DFT results

| compound | space group | method | remark | E_form [eV per atom] |
|---|---|---|---|---|
| B3N4Sb | P-6m2, #187 | r²SCAN+rVV10 | doubtful: it includes the strain energy of another functional's geometry | 1.06 |
| Ge3O8Pb5 | Cm, #8 | DFT-LDA | doubtful: it includes the strain energy of another functional's geometry | -1.21 |
| BaCuO2 (barium cuprate) | Pmma, #51 | r²SCAN+rVV10 | doubtful: it includes the strain energy of another functional's geometry | -1.86 |
| NbTiSiGe | Pmmm | GGA-PBEsol | - | -0.47 |